Simulation summary

[r²SCAN] FeAl2 [Fddd], (001) surface, ending in FeAl2 over FeAl2, from the bulk band edges: valence band maximum below the vacuum level = 4.55 eV
[r²SCAN] ScAuAl [P-62c], (11-22) surface, ending in half a plane of Au over AuAl: WF = 4.26 eV
[r²SCAN] cubic Ni₈N(111) surface [Fm3̄m, no. 225], 4 Ni termination above 4 Ni: WF = 4.83 eV
[HSE] h-BN [P63/mmc], N on B's site next to N on B's site: defect magnetic moment μ in the q = +2 state = 0 μB, defect magnetic moment μ in the q = +1 state = 1 μB, defect magnetic moment μ in the q = 0 state = 0 μB
[r²SCAN] monoclinic Fe₆Ge₅(110) surface [C2/m, no. 12], a half-occupied layer of FeGe termination above 2 Ge: WF = 4.60 eV
[r2SCAN with HSE06 band edges] delafossite CuInO₂, In_{Cu} center (remark: further charges may be stable): (+2/+1) double donor level above the valence band = 0.50 eV, (+2/+1) double donor level below the conduction band = 1.19 eV, (+1/0) donor level above the valence band = 1.18 eV, (+1/0) donor level below the conduction band = 0.51 eV
[DD-RSH-CAM] tetragonal Ge₃O₄ [P4₂/mbc, no. 135], Vac_{O} center, 8g site at (0.33, 0.83, 0.25) (remark: further charges may be stable): (+2/+1) double donor level above the valence band = 1.21 eV, (+2/+1) double donor level below the conduction band = 2.66 eV, (+1/0) donor level above the valence band = 1.86 eV, (+1/0) donor level below the conduction band = 2.01 eV, (0/−1) acceptor level above the valence band = 2.67 eV, (0/−1) acceptor level below the conduction band = 1.20 eV
[r²SCAN] LuIr3B2 [P6/mmm], (10-10) surface, ending in LuIr over B: WF = 4.91 eV
[r²SCAN] Nb3Se4 [P63/m], dilute Cu solute (remark: it replaces Nb): solution energy at the solubility limit = 1.04 eV, change in volume on solute incorporation = 5.1 Å³ per solute atom
[r2SCAN+rVV10] monoclinic Ag₂HgGeTe₂Se₂(110) surface [C2, no. 5], a half-occupied layer of Hg termination above Se, from the bulk band edges: valence band maximum below the vacuum level = 5.05 eV
[HSE] LiTa₀.₁₂₅Nb₀.₈₇₅O₃ [R3c, no. 161], randomly substituted solid solution: computed fundamental gap including spin–orbit effects = 5.00 eV, computed Eg^dir = 5.10 eV, computed band gap bowing parameter = 0.54 eV
[r2SCAN with HSE06 band edges] orthorhombic Ba₄Ti₃O₁₀ [Fmm2, no. 42], Hᵢ center, growth conditions giving the lowest defect formation energy: charge-state +1 formation energy (EF at the VB maximum) = -1.51 eV, charge-state -1 formation energy (EF at the VB maximum) = 4.87 eV
[HSE] orthorhombic Ca₂Sn, Na_{Ca} center, Wyckoff site 4c, atomic coordinates 0.16, 0.25, 0.57: (0/−1) acceptor level above the valence band = 0.00 eV, (0/−1) acceptor level below the conduction band = 0.39 eV
[HSE] tetragonal MgBeTe₂(101) surface [I4̄2d, no. 122], a half-occupied layer of Te termination above Mg, from the bulk band edges: conduction band minimum below the vacuum level = 3.58 eV
[r²SCAN] beta-Ga₂O₃, F_{O}–S_{O} complex: association energy for F_{O}⁺¹ + S_{O}⁺² ⇌ (F_{O}–S_{O})⁺³ (positive if bound) = -0.50 eV, association energy for F_{O}⁺¹ + S_{O}⁰ ⇌ (F_{O}–S_{O})⁺¹ (positive if bound) = 0.12 eV
[r2SCAN with HSE06 band edges] BaMo3O10 [P21/c], interstitial Mo, in the growth that favours it most: ΔHf (EF = E_VBM + Eg/2) = -0.43 eV
[r2SCAN with HSE06 band edges] monoclinic Ba₅SrO₆ [C2/m, no. 12], K_{Ba} center, 4g site at (0, 0.34, 0) (remark: further charges may be stable): number of unpaired spins in charge state 0 = 1, number of unpaired spins in charge state -1 = 0.00
[r2SCAN with HSE06 band edges] InAlP2 [P-4m2], interstitial Al, in the growth that favours it most (remark: further charges may be stable): charge-state +3 formation energy (EF at the VB maximum) = 0.05 eV, charge-state +2 formation energy (EF at the VB maximum) = 1.08 eV, charge-state +1 formation energy (EF at the VB maximum) = 2.51 eV, charge-state 0 formation energy (EF at the VB maximum) = 4.62 eV, charge-state -1 formation energy (EF at the VB maximum) = 6.57 eV
[HSE] Ge, C_{Ge}–C_{Ge} complex (remark: another spin is within 0.1 eV): defect magnetic moment μ in the q = -2 state = 0 μB
[r2SCAN+rVV10 with HSE06 band edges] MgSnSb2 [I-42d], Fe on Sn's site: (0/−1) acceptor level above the valence band = 0.14 eV, (0/−1) acceptor level below the conduction band = 0.88 eV, (−1/−2) double acceptor level above the valence band = 0.93 eV, (−1/−2) double acceptor level below the conduction band = 0.10 eV
[r2SCAN+rVV10] LaCrSb3 [Pbcm], (010) surface, ending in Sb over half a plane of La2Sb2 and 2 Cr and, on the other side, ending in Sb over half a plane of La2Sb2 and 2 Sb: average surface energy = 1.00 J/m², mean surface stress (fxx + fyy)/2 (tension positive) = 0.7 N/m
[r²SCAN] La₃Ir₀.₂₅Ta₀.₇₅O₇ [Cmcm, no. 63], randomly substituted solid solution: mean abs. μ_spin in Ir spheres = 0.80 μB
[r2SCAN+rVV10] ZrSe₁.₅₁₉Te₀.₄₈₁ [P3̄m1, no. 164], randomly substituted solid solution: average Zr–Te bond length = 2.90 Å, average Zr–Se bond length = 2.69 Å
[r²SCAN] 4H-SiC, B_{Si}–Be_{Si} complex: (0/−1) acceptor level above the valence band = 0.09 eV, (−1/−2) double acceptor level above the valence band = 0.85 eV, (−2/−3) triple acceptor level above the valence band = 1.68 eV